First-principles data

K5AgCl6 (C2/m) by r²SCAN + SOC → r2SCAN+SOC band gap 3.92 eV
AgAsTeO₆ (#163) by r²SCAN + SOC → r2SCAN+SOC band gap 0.81 eV